Computed values

HSE06 gives Cu<sub>i</sub>–Ga<sub>Al</sub> in sapphire (Al<sub>2</sub>O<sub>3</sub>) (charge 0, spin 1/2, about C3 symmetry, nucleus: Al with 6 O at 1.87 to 1.95 Å and 1 Cu at 2.28 Å, 4.37 Å from the atom with the most spin) (remark: this charge is never the stable one; the isotropic part lacks core polarization) a ²⁷Al Fermi contact coupling A<sub>iso</sub> of 4.88 MHz and a ²⁷Al anisotropic hyperfine constant b (A∥ = a + 2b) of 0.75 MHz. HSE06 predicts that O<sub>N</sub>–Ca<sub>Al</sub> in wurtzite AlN in No. 186 (charge +1, spin 1/2, about C1 symmetry, nucleus: Al with 4 N at 1.85 to 1.90 Å, 1.9 Å from the atom with the most spin) (remark: the isotropic part lacks core polarization) has a ²⁷Al Fermi contact coupling A<sub>iso</sub> of -27.9 MHz and a ²⁷Al anisotropic hyperfine constant b (A∥ = a + 2b) of 0.87 MHz.